Calculated properties

Within rev-vdW-DF2, the reaction Ir(acac)2* + O* → Ir(acac)* + CH3C(O)2CHC(CH3)O* on Ir(211) (acac: acetylacetonate) (remark: the barrier may be far too high, as the path may not begin at the reactant's lowest pose) is found to have an Ir-O bond length in the transition state (breaking bond) of 2.36 angstrom, a length of the forming C-O bond in the transition state of 1.97 angstrom, a rigid-slab imaginary frequency at the first-order saddle point, given as a positive number of 203 cm^-1, a net Bader charge on the adsorbate in the activated complex of -1.31 e and a zero-point energy contribution to the forward activation barrier of -0.04 eV.